Formula & Space group & Case & Method & Remark & Result \\
\hline
double perovskite Ca$_2$CrSbO$_6$ & - & - & HSE & - & calculated E$_g$ 3.6 eV \\
Ba1 Ge2 Rh3 & Imma, no. 74 & neutral Rh-site vacancy (site 1 of 2), 36-site supercell & HISS & - & average DOS within approximately ±0.4 eV of the Fermi level 0.275 states/eV per atom \\
Mo1 W2 & Cmmm, no. 65 & neutral Mo-site vacancy, 24-site supercell & HSE & - & average DOS within approximately ±0.4 eV of the Fermi level 0.397 states/eV per atom \\
Au8 Ni1 & I4/mmm, no. 139 & - & MACE-MPA-0 (machine-learned potential) & - & G$_H$ 24.16 GPa; Young's modulus E in the Hill approximation 68.51 GPa; stiffness matrix element C11 171.5 GPa; stiffness matrix element C12 112.8 GPa; stiffness matrix element C13 130.8 GPa; stiffness matrix element C33 158.7 GPa \\
C2 Ga2 Mn1 V3 & P3m1, no. 156 & neutral Mn-site vacancy, 32-site supercell & r2SCAN+rVV10 & - & average DOS within approximately ±0.4 eV of the Fermi level 0.432 states/eV per atom; spin polarisation in the vicinity of the Fermi level -7.61 %; maximum spin magnetic moment on a single atom 2.588 μB \\
Rh2 Sn1 & Pnma, no. 62 & (001)-oriented surface, 8.0 Å thick layer & r²SCAN & - & E$_{surf}$ 1.7 J m-2 \\
FeCo5Ga6 & Immm & - & HSE & doubtful: it includes the strain energy of another functional's geometry & enthalpy of formation 0.0 eV atom⁻¹ \\
Hf4 S7 Se3 Sn1 & P3m1, no. 156 & substitutional Bi impurity at the Hf site (site 3 of 4), 1/12 substitution & r2SCAN+rVV10 & - & calculated largest energy gap near the Fermi level 0.607 eV; calculated energy separation between the highest filled and lowest empty states 0.000 eV \\
Mg2Cd2ZnS5 & Cm & (010) surface, 4.0 Å film & PBEsol+D3 & - & electron affinity 3.1 eV \\
Sr7Ag3 & P63mc & Au substituting for Ag, 1 in 12 & optPBE-vdW & - & average DOS within approximately ±0.4 eV of the Fermi level 0.875 states/eV per atom \\
Sc2SeS & P63/mmc & (11-20) surface, 9.2 Å film & SCAN+rVV10 & - & work function φ 3.0 eV \\
N1 Ti1 W1 & I4$_1$md, no. 109 & (110)-oriented surface, 7.4 Å thick layer & HSE & - & calculated E$_g$ 0.0 eV \\
Ca1 Y1 Zn4 & Immm, no. 71 & (100)-oriented surface, 4.4 Å thick layer & LDA & - & work function φ 3.6 eV \\
Ge1 La2 Zn1 & Fm-3m, no. 225 & substitutional Gd impurity at the La site, 1/16 substitution & HSE & - & ΔE$_{sub}$ 0.2 eV \\
Re1 S8 V1 W2 & Imm2, no. 44 & neutral interstitial H, 24-atom simulation cell, with respect to the elemental phases & GGA-PBEsol & doubtful: it includes the strain energy of another functional's geometry & formation enthalpy 1.3 eV \\
Nb1 S4 Se2 Sn2 & C2/m, no. 12 & 2D sheet, 2L & optB88-vdW & - & work function φ 5.8 eV \\
KAuCl2 & C2/m & (100) surface, 12.2 Å film & r²SCAN & - & electron affinity 2.5 eV \\
AuIn & P21/m & neutral Au-on-In antisite, 24-atom cell, Au-rich & HSE & doubtful: it includes the strain energy of another functional's geometry & formation enthalpy 0.4 eV \\
Cu4 Ni4 Ru1 & I4/mmm, no. 139 & - & LDA (VWN) & - & net magnetic moment μ 0.3 Bohr magnetons per atom \\
As4 Hf1 Ni2 Pd2 Ti1 Zr1 & Pm, no. 6 & neutral Hf-site vacancy, 44-atom simulation cell, with respect to the elemental phases & AM05 & doubtful: it includes the strain energy of another functional's geometry & formation enthalpy 3.5 eV \\
MgPSe3 & R-3 & sheet, 1 layer & HSEsol & - & calculated E$_g$ 3.0 eV \\
La2Rh & R-3m & - & r2SCAN+SOC & - & average DOS within approximately ±0.2 eV of the Fermi level 1.046 states/eV per atom; mean magnitude of the group velocity on the Fermi surface 3.556 10⁵ m/s \\
Cl2 Cu1 Ga1 I2 & P1, no. 1 & substitutional Se impurity at the Cl site (site 1 of 2), 1/12 substitution & HSE & - & cell parameter a 6.329 Å; b 6.362 Å; c 6.637 Å; average distance from the dopant site to its 2 nearest neighbors 2.322 Å; change in cell volume per atom -0.433 % \\
Cu1 F11 Na1 Zr2 & P-1, no. 2 & neutral F-site vacancy (site 3 of 6), 30-site supercell & HISS & - & calculated largest energy gap near the Fermi level 2.873 eV; calculated energy separation between the highest filled and lowest empty states 0.265 eV; net μ$_{spin}$ per cell 1 μB; maximum spin magnetic moment on a single atom 0.883 μB \\